Calculated properties

1. BaTe3 (P-421m): r2SCAN average volume per atom 36.2 Å³ per atom
2. Ba2SiTe4 (P21/m): r2SCAN+rVV10 average volume per atom 37.1 Å³ per atom
3. ZrHf2Ge2 (P4/mbm): r2SCAN average volume per atom 19.0 Å³ per atom
4. Sn2SeS (Pmn21): r2SCAN+rVV10 average volume per atom 25.9 Å³ per atom